crystal & symmetry & system & method & remark & me* [m_0] \\
\hline
lead indium tin oxide PbIn2SnO6 & R-3, #148 & at p = 1.5 GPa & r2SCAN & - & 0.30 \\
Se & P21 & - & LDA & doubtful & 0.18 \\
Ba2CaB2Se6 & C2/m, #12 & - & r2SCAN & - & 0.89 \\
Ca2GeAs2 & Cmc2_1, #36 & - & AK13 & - & 0.38 \\
anticotunnite dilithium oxide & - & - & PBEsol & - & 0.80 \\
copper aluminium ditelluride & Pmn2_1, #31 & - & r2SCAN & doubtful & 0.32 \\
scandium gallium fluoride Sc2GaF9 & P-3m1, #164 & uniaxial strain ε = -1.2% along [0001] & BEEF-vdW & doubtful & 4.65 \\
Cs2HfF4I2 & I4/mmm & - & r2SCAN & doubtful & 2.72 \\
TeAsI & C2/m & - & HSE06+D3 & - & 0.24 \\
Cs4Pd2Te3Se & C2/m & Cm order with 0% unlike pairs & PBEsol & - & 0.64 \\
C10H6Ga2F4N4 & C2/m, #12 & uniaxial strain ε = +3% along [001] & r2SCAN+rVV10 & doubtful & 3.69 \\
K5HBr4 & R-3m & - & PBEsol & - & 0.40 \\